r2SCAN+U run on ilmenite-type ZnMnO3, at T = 300 K finished: frequency below which heat is carried (50%) = 72 cm-1, frequency below which heat is carried (90%) = 213 cm-1
r2SCAN+U run on ZnNiGaO4 (space group C2/c), at T = 600 K finished: frequency below which heat is carried (50%) = 72 cm-1, frequency below which heat is carried (90%) = 176 cm-1
r2SCAN+U run on BaCaMn2O5 (space group P4/mmm), at T = 300 K finished: frequency below which heat is carried (50%) = 97 cm-1, frequency below which heat is carried (90%) = 282 cm-1
DFT (r2SCAN) run on MgCrSe2 (space group P4/mmm), at 600 K finished: frequency below which heat is carried (50%) = 64 cm-1, frequency below which heat is carried (90%) = 127 cm-1
DFT (r2SCAN) run on AgAuS4 (space group P2/c), at T = 300 K finished: frequency below which heat is carried (50%) = 29 cm-1, frequency below which heat is carried (90%) = 87 cm-1
DFT (r2SCAN) run on Eu2Sn2O7 (space group Fd-3m), at 300 K finished: frequency below which heat is carried (50%) = 51 cm-1, frequency below which heat is carried (90%) = 146 cm-1
r2SCAN+rVV10 run on SrMnGe (space group P4/nmm), at T = 600 K finished: frequency below which heat is carried (50%) = 71 cm-1, frequency below which heat is carried (90%) = 133 cm-1
r2SCAN+U run on MnSe2O5 (space group Pbcn), at 300 K finished: frequency below which heat is carried (50%) = 42 cm-1, frequency below which heat is carried (90%) = 159 cm-1